Computed values

When ClZr (space group P$\bar{3}$m1) is calculated with rVV10, the N(E) within ~0.2 eV of E$_F$ is 0.570 states/eV per atom and the Fermi-surface average of v$_F$ is 2.381 10⁵ m/s.